DFT results

crystal	symmetry	theory	remark	result
V<sub>3</sub>B<sub>4</sub>	Immm	GGA-PBEsol	-	intrinsic resistivity at 300 K 9.2 μΩ-cm
ordered Sn<sub>0.5</sub>Si<sub>0.5</sub>S<sub>2</sub>	I-4	optB88-vdW	doubtful: it relaxed to a cell whose proportions differ from the given one's by over 8%	hole effective mass (harmonic mean over directions) 0.755 mₑ
Ba<sub>4</sub>Zn<sub>3</sub>CdSn<sub>4</sub>	Imm2	HSE	-	formation energy -0.60 eV/atom
Sr<sub>2</sub>LaNi	P4mm	GGA-PBEsol	-	formation energy 0.01 eV/atom